{"compound": "ScPd4Cu", "space_group": "C2/m", "method": "r²SCAN", "Vzz(Sc) [×10²¹ V/m²]": -1.01, "quadrupole asymmetry parameter for scandium": 0.85, "Sc quadrupolar coupling constant CQ (absolute value) [MHz]": 5.35, "maximum scandium nuclear quadrupole resonance (NQR) frequency [MHz]": 1.06, "Vzz(Cu) [×10²¹ V/m²]": 3.91, "quadrupole asymmetry parameter for copper": 0.57}
{"compound": "Sc2RuAu", "space_group": "P4/mmm", "method": "r²SCAN", "Vzz(Sc) [×10²¹ V/m²]": 0.48, "quadrupole asymmetry parameter for scandium": 0.00, "Sc quadrupolar coupling constant CQ (absolute value) [MHz]": 2.53, "maximum scandium nuclear quadrupole resonance (NQR) frequency [MHz]": 0.542, "Vzz(Ru) [×10²¹ V/m²]": 7.77, "quadrupole asymmetry parameter for ruthenium": 0.00}